Simulation summary

compound, space group, case, functional, remark, result
gas-phase reaction NbCl5(NH2Me) → NbCl5 + MeNH2, -, -, PBE0-D3(BJ), -, interatomic distance from niobium to the nitrogen atom of the leaving ligand in the reactant 2.347 Å; total Wiberg-Mayer bond order to the leaving ligand 0.36; relaxed force constant of the breaking bond 105 N/m; q_Bader(leaving ligand) in the reactant 0.13 e; electronic dissociation energy to unrelaxed fragments 160 kJ mol⁻¹
tetragonal-phase MoSi2(110) / TiN(111) (N-terminated) coincidence interface containing interstitial F, -, "one solute atom per 0.71 nm², with TiN strained 0.9% and 0.6% to fit a 4:9 surface-cell match at 0.1° rotation", GGA-PBEsol, "not checked against measurements; an idealized interface, with no sites tried inside the TiN", ground-state-site segregation energy from an interstitial site in bulk MoSi2 (negative if energetically favourable) -5.28 eV
the reaction CH3CH(CH3)NC(CH2)NC(CH3)CH3* → CH3CH(CH2)NC(CH2)NC(CH3)CH3* + H* on Ni/Si-terminated NiSi(111), -, -, harmonic transition-state theory on optB88-vdW//rev-vdW-DF2, the same calculation in rev-vdW-DF2 missed its lab check on barriers, log10 of the forward rate coefficient in s⁻¹ at 200 °C -5.5; log10 of the forward rate coefficient in s⁻¹ at 300 °C -2.3; log10 of the forward rate coefficient in s⁻¹ at 400 °C 0.0
a regular Hf-O bond near the interface of amorphous HfO2 on monolayer WSe2, -, "2.4 Å into the amorphous HfO2 from interface 1, total charge 0, reaction: Hf-O + H2O → Hf-OH + H-O", RPBE, one path at one site in one model; the end is hardly a minimum; the products have a lower arrangement; not checked against measurements, reverse reaction barrier 0.04 eV; energy of reaction (final minus initial state) 0.97 eV
the gas-phase dissociative electron attachment e⁻ + Si(CF3)2 → Si(CF3) + CF3⁻, -, -, PBE0-D3(BJ)//ωB97X-D3(BJ), not checked against measurements, 0 K thermochemical limit for the reaction 1.27 eV
CoCp(CO)2 adsorbed on amorphous SiO2 with 4.1 OH per nm², -, "undissociated, 0.69 molecules/nm²", r²SCAN+rVV10, "one small patch, and a learned potential made the glass; the surface is metastable, as it has a lower form", "net Bader charge of the adsorbate 0.05 e; adsorption-induced change in vacuum level, ΔE_vac 0.14 eV"
"Hf(OiPr)4 adsorbed on TiN(111), with a full layer of O in the places of the next N", -, "undissociated, 0.68 molecules/nm²", r²SCAN+rVV10, "an idealized termination; at best metastable, as a reacted form is lower in r2SCAN+rVV10; a bond of the surface opens", net Bader charge of the adsorbate 0.25 e; ΔΦ_ads -1.55 eV
the gas-phase dissociative electron attachment e⁻ + C5Me5H → C10H15⁻ (SMILES [CH2]C1=C(C)C(C)C(C)=C1C) + H, -, parent molecule: pentamethylcyclopentadiene, ωB97M-V//ωB97X-D3(BJ), not checked against measurements, 0 K thermochemical limit for the reaction 3.16 eV
N at the coincidence interface of Mo(110) with N-terminated TiN(111), -, "most stable site, one solute atom per 0.98 nm², matched at 14:13 surface cells, rotated by 0.8°, TiN strained by 0.2% and -2.7%", r²SCAN, "an idealized interface, with no sites tried inside the TiN", distance from the N solute to the nearest Mo atom 2.04 Å; shortest N–N interatomic distance involving the solute 2.81 Å; net Bader charge of the N solute -1.55 e; N solute Voronoi volume 9.3 Å3
low-density non-crystalline InGaZnO4 (mass density 5.53 g/cm³), -, "O atom (bonded to 2 Ga and 1 Zn; 2.81 Å from the defect) at an O vacancy holding two H (charge +2; as one H on metal and a hydroxyl; the missing O was bonded to 1 In and 2 Ga; nearest metals Ga at 1.7 Å, In at 2.2 Å, Ga at 2.5 Å, Zn at 3.0 Å and Ga at 3.5 Å)", r²SCAN, such values missed their lab check; a learned potential made the glass, C_Q(¹⁷O) 4.79 MHz; EFG asymmetry parameter η 0.31
a shorted capacitor of wurtzite Al0.67Sc0.33N (0001) between Pt(111) electrodes, -, "8 cation planes thick, ordered alloy with zigzag chains of the rarer cation, fcc Pt strained to fit the film, abrupt single-domain model, with 2/3 N added for each outermost cation at its top interface, polarized toward the top interface, at the interface that the polarization points away from", r²SCAN+rVV10, not checked against measurements, number of contacts per unit area between film N and electrode Pt atoms 10.9 per nm²; minimum N(film)–Pt(electrode) interatomic distance d_min 2.09 Å; mean contact distance between the film's nitrogen and the electrode's platinum atoms 2.12 Å; number of contacts per unit area between film Sc and electrode Pt atoms 14.5 per nm²; minimum Sc(film)–Pt(electrode) interatomic distance d_min 2.66 Å; mean contact distance between the film's scandium and the electrode's platinum atoms 3.32 Å
clean Rh(111), -, "reaction AlHMe2 → AlMe2* + H* (dissociative adsorption), 0.99 nm² surface cell", rev-vdW-DF2//r²SCAN+rVV10, r2SCAN+rVV10 missed its lab check on barriers; a higher saddle may lie on the way; its electronic state is in doubt; r2SCAN+rVV10's magnetism here may be an artefact; the saddle covers only a later part of the step, reaction barrier referenced to the starting point of the path 0.03 eV; transition-state energy relative to the separated reactants -2.98 eV
diamond cubic Si, Fd-3m, "S on Si's site next to a vacancy of Si, net spin 1 μB at charge +1 and 0 μB at charge 0", r²SCAN, the spin is unsure; this method missed its lab check, (+/0) charge transition level above the VBM 0.37 eV; (+/0) charge transition level below the CBM 0.41 eV
bare Ru(0001), -, "reaction [C2H5O]* + Hf(OtBu)4 → OtBu* + [C2H5O]Hf(OtBu)3 (Hf(OtBu)4 = tetrakis(tert-butoxo)hafnium) at a full inhibitor layer of ethanol (bound by EtOH → C2H5O* + ½ H2; 5.7 per nm²), less one molecule per cell,, 1.57 nm² cell, gas at 10 Pa", transition-state theory on rev-vdW-DF2//r²SCAN+rVV10, not checked against measurements; an unconfirmed saddle; the separated products may be too high; with estimated vibrations, "log10(net TOF / s⁻¹) at 150 °C, without competing reactions -22.5; log10(net TOF / s⁻¹) at 250 °C, without competing reactions -19.2; log10(net TOF / s⁻¹) at 350 °C, without competing reactions -16.9"
CsCl-type RhAl(110) / 4 atomic planes of bcc Ta(110) / CsCl-type RhAl(110) junction, -, "bottom-to-top order, 4:6:4 commensurate interface supercell (surface cells per layer), max. strain 2.7%, layer-to-layer twist of close-packed rows 16°, then 16°", r²SCAN, an idealized interface, interlayer spacing (between the lower RhAl and the Ta) 2.35 Å; minimum Al-Ta distance between the bottom RhAl layer and the Ta layer 2.81 Å; minimum Rh-Ta distance between the bottom RhAl layer and the Ta layer 2.76 Å
"fluorinated β-Ga2O3(010), with 11.6 F per nm²", -, "reaction Ga(OH)* + 2 F* → Ga vacancy + GaF2(OH)(g) at a top Ga atom (originally bonded to 3 F and 2 O), 1.37 nm² cell", HSE06-D3(BJ)//r²SCAN+rVV10, "not checked against measurements; the surface is metastable, as it has a lower form", energy cost of releasing the etch product from the surface into the gas phase 4.64 eV
hydroxylated bixbyite Y2O3(111) surface with 3.1 bridging OH groups per nm², -, "C atom (in C2H5S; bonded to 2 H, C and S) of the adsorbed product of the step OH* + EtSH → SEt* + H2O, surface coverage 0.52 nm⁻²", r²SCAN+rVV10, the product may have lower forms, d(C–H) 1.09 Å; C–C bond length 1.52 Å; d(C–S) 1.83 Å; height above the topmost non-hydrogen atom of the adsorbate-free surface 2.3 Å
beta-Si3N4, No. 176, "complex of hydrogen at an interstitial site and a vacant nitrogen site, charge -3, spin 1/2, on the N site with 3 Si at a mean 1.74 Å, about Cs symmetry, nucleus: N with 3 Si at 1.71 to 1.83 Å, 3.63 Å from the atom with the most spin, mean of 2 alike", HSE, -, ¹⁴N isotropic hyperfine coupling constant 34.0 MHz; nitrogen-14 anisotropic hyperfine parameter (A∥ − a)/2 1.31 MHz; C_Q(¹⁴N) -2.29 MHz; EFG asymmetry parameter η 0.13; Voronoi spin population of the atom 0.045 electrons; s-projected spin magnetization within the atom's PAW sphere 0.011 electrons
gaseous Si(NCO)3, -, name: tris(isocyanato)silicon, ωB97M-V//ωB97X-D3(BJ), -, energy change of the cation on relaxation from the neutral geometry -1.51 eV; energy change on structural relaxation of the anion after vertical electron attachment -0.99 eV
wurtzite Al0.75Sc0.25N with Gd on 2.08% of the cation sites, -, "stress-free, one quasi-random Al35Sc12GdN48 cell", DFT-LDA, -, longitudinal acoustic velocity along c (open circuit) 8.86 km/s
reaction Ta(N(CH3)2)3N* → Ta(N(CH3)2)3* + N* on N-terminated ε-TaN(10-11), -, -, rev-vdW-DF2, this method puts whole depositions too far uphill, ΔE_rxn (species adsorbed separately) 0.71 eV
zinc-blende BP, No. 216, "boron-site antimony, chemical potentials referenced to the elemental phases", rev-vdW-DF2 with HSE06 band edges, not converged with the cell's size; not checked against measurements, formation energy for E_F in the middle of the band gap 6.45 eV; q minimizing the formation energy E_f(q) at E_F = E_g/2 above the VBM 1 e
gaseous 4-FC6H4NH2, -, name: 4-fluoroaniline, B2GP-PLYP-D3(BJ)//ωB97X-D3(BJ), -, vertical ionization energy 8.05 eV; adiabatic ionization energy 7.68 eV
clean Al(111) surface after uptake of 10.9 S atoms/nm², -, 0.83 nm² surface cell, r²SCAN+rVV10, "a rebuilt layer, which a real surface needn't reach; from a provisional projection", "avg. ICOHP (Al–Al back bonds, intact), before modification, surface Al binding 1 added S -1.79 eV; mean ICOHP per intact Al–Al back bond in the modified surface, surface Al carrying 1 added S -1.91 eV"
Mo5Si3, No. 140, "off-center N on the Si site, Si-8h site", r²SCAN, -, point-defect relaxation volume from a 192-site supercell calculation -2.7 Å3; d_min(defect–Mo) 2.02 Å; distance of the N defect atom from the centre of its site 0.95 Å; Bader charge on the N point-defect atom -1.34 e
adsorbed H atom on the Si-terminated Mo3Si(110) surface precovered with 7.4 Br atoms/nm², -, surface cell area 1.35 nm², rev-vdW-DF2, -, net Bader charge of the adsorbate -0.36 e; work-function difference between the surface with and without the adsorbate -0.05 eV; largest harmonic frequency of the adsorbed species 1196 1/cm
La in place of Hf paired with a vacancy of O at the head-to-tail 90° domain wall on (011) in polar orthorhombic (Pca21) Hf0.5Zr0.5O2, -, "a twin that exchanges b and c, by the operation (a,c,b), cations ordered in planes that alternate along a, charge +1, defect at (0, 0, 0) and (0.25, -0.25, -0.25) of the non-polar parent's cell, 3-fold O site, one defect per 75 Å² of wall", r²SCAN+rVV10, "not checked against measurements; the periodic cell distorts the wall's potential step; uncorrected for its images' field, which can attract the wall", magnitude of the energy change of the defect from one domain to the other 0.000 eV
amorphous hydrogenated silicon-rich nitride (SiN:H) with 13 atomic percent hydrogen (simulation cell Si52N56H16), -, "reaction Si-Si + HF → Si-F + H-Si of one molecule with one Si-Si bond, at one 2.56 Å bond picked for a low transition state, with the attacked Si bonded to 1 H, 2 N and 1 Si, and the leaving Si to 1 N and 3 Si at angles of 89°, 118° and 126° to the bond, in the product", r²SCAN+rVV10, the glass is a bond-switching model, r(Si_attacked···Si_leaving) 3.59 Å; distance from the molecule-derived F to the attacked Si site 1.61 Å; r(F_mol···H_transferred) 2.12 Å; distance d(Si–H) between the leaving and transferred atoms 1.48 Å
hydroxylated m-ZrO2(-111) with 4.5 × 10¹⁴ bridging OH/cm², -, "reaction [C5H13O2Si]* + Ru(tmm)(CO)3 → [C5H13O2Si]Ru(tmm)(CO)2* + CO (Ru(tmm)(CO)3 = tricarbonyl(trimethylenemethane)ruthenium) at a full inhibitor layer of trimethoxy(propyl)silane (bound by Si(nPr)(OMe)3 + H* → SiC5H13O2* + CH4O; 2.3 per nm²), 1.33 nm² supercell", ωB97M-V//r²SCAN+rVV10, "not checked against measurements; from a constrained structure, not a true saddle", transition-state energy relative to the separated reactants 3.79 eV; E_a from the adsorbed state 4.35 eV
HfAl, Cmcm, "jump of one host Al atom into a neighboring Al vacancy, 4.18 Å jump with fractional vector 1, 0.14, 0.5", RPBE, not checked against measurements; another atom leaves its site on the way, forward hop barrier 4.58 eV
Cl on O's site in amorphous Ga-Zn oxide (Ga:Zn = 2:1), -, "at an O site originally bonded to Ga at 1.86 Å, Ga at 1.92 Å, Ga at 2.02 Å, Fermi level at the conduction band minimum, against ½Cl2 and ½O2", HSE06 (relaxed in HSE06), a learned potential made the glass; not checked against measurements; one site in one model, ΔE_f (charge +1) 2.45 eV; ΔE_f (charge -1) 2.47 eV
gas-phase reaction RuCp2 + SiH(OSiH3)3 → RuHCp + Si(OSiH3)3(cyclo[CHCHCHCHCH]), -, second reactant: a molecular model of a hydride; surface modeled: silica, ωB97M-V//ωB97X-D3(BJ), not checked against measurements, ΔH_rxn at 298 K 328.4 kJ mol⁻¹; reaction free energy ΔG at 100 °C and 1 bar 311.4 kJ mol⁻¹; reaction free energy ΔG at 200 °C and 1 bar 307.0 kJ mol⁻¹; reaction free energy ΔG at 300 °C and 1 bar 302.5 kJ mol⁻¹; reaction free energy ΔG at 400 °C and 1 bar 297.9 kJ mol⁻¹